First-principles data

1. MoFePt2 (space group Pmmm): MACE-MPA-0 (machine-learned potential) Hill shear modulus 119.6 GPa, Young's modulus E in the Hill approximation 310.1 GPa, polycrystalline Poisson's ratio ν (Hill average) 0.296, longitudinal acoustic velocity (polycrystalline average) 5.202 km s⁻¹, transverse wave speed c_T in a polycrystalline solid 2.801 km s⁻¹, elastic-constant Debye temperature T_D 379.6 K
2. elemental tin (Sn) (space group Pm-3m): MACE-MPA-0 (machine-learned potential) Hill shear modulus 16.17 GPa, Young's modulus E in the Hill approximation 43.36 GPa, elastic constant C11 110.2 GPa, elastic constant C12 12.88 GPa, elastic constant C44 6.02 GPa [measured: Sn (body-centred tetragonal, I41/amd): Young's modulus 55 GPa; Sn (tetragonal, I41/amd): shear modulus 18 GPa (298 K)]
3. Au4PbSnP4 (space group Amm2): PET-OMat-S (machine-learned potential) Hill shear modulus 25.73 GPa, Young's modulus E in the Hill approximation 69.63 GPa
4. Mo4AlSe8 (space group F-43m): MACE-MPA-0 (machine-learned potential) Hill shear modulus 36.42 GPa, Young's modulus E in the Hill approximation 95.25 GPa, elastic constant C11 125.8 GPa, elastic constant C12 60.99 GPa, elastic constant C44 39.38 GPa, polycrystalline Poisson's ratio ν (Hill average) 0.308
5. ordered K0.5Na0.5TaO3 (space group P4/mmm): SevenNet-l3i5 (machine-learned potential) Hill shear modulus 105.7 GPa, Young's modulus E in the Hill approximation 267.4 GPa, elastic constant C11 418.1 GPa, elastic constant C12 75.96 GPa, elastic constant C13 73.22 GPa, elastic constant C33 423.2 GPa
6. In6PAs4Sb (space group R3): MACE-MPA-0 (machine-learned potential) Hill shear modulus 21.49 GPa, Young's modulus E in the Hill approximation 56.54 GPa, elastic constant C11 79.74 GPa, elastic constant C12 42.74 GPa, elastic constant C13 28.44 GPa, elastic constant C33 100.7 GPa
7. GaAlNP (space group P3m1): PBEsol Hill shear modulus 48.43 GPa, Young's modulus E in the Hill approximation 126.6 GPa, elastic constant C11 159.1 GPa, elastic constant C12 84.03 GPa, elastic constant C13 64.18 GPa, elastic constant C33 254.8 GPa
8. zinc-blende CdTe (space group F-43m): PET-MAD-S 1.6 (machine-learned potential) Hill shear modulus 9.21 GPa, Young's modulus E in the Hill approximation 25.51 GPa, elastic constant C11 43.40 GPa, elastic constant C12 33.72 GPa, elastic constant C44 14.15 GPa, polycrystalline Poisson's ratio ν (Hill average) 0.385 [measured: shear modulus 14.2 GPa, Young's modulus 37 GPa (zincblende), C11 53.5 GPa (300 K), C12 37.4 GPa (293 K), C44 20.44 GPa (single crystal, 293 K, ultrasonic), Poisson's ratio 0.41 (zincblende)]